With EAM (force field), we obtain for the Fe-Pt-Ni compound FePtNi (P3m1) a frequency of the lowest Γ-point optical mode (negative values denote imaginary frequencies) of 74.34 cm-1.
With MACE-MPA-0+D3(BJ) (machine-learned potential), we obtain for BiSb3SeTe5 (R3m) a frequency of the lowest Γ-point optical mode (negative values denote imaginary frequencies) of 23.57 cm-1.
Calculations on wurtzite AlP (P6_3mc) with PBEsol+D3(BJ) yield a frequency of the lowest Γ-point optical mode (negative values denote imaginary frequencies) of 94.38 cm-1, an average ε∞ of 8.394, a long-wavelength index of refraction (isotropic average) of 2.897 and a refractive index difference ne − no of 0.067. When AlP (F-43m) is measured, the electronic permittivity is 7.54. When AlP (zincblende, F-43m) is measured, the refractive index is 3 (300 K).
With DFT-PBEsol, we obtain for Hf (P6/mmm) a frequency of the lowest Γ-point optical mode (negative values denote imaginary frequencies) of 64.83 cm-1.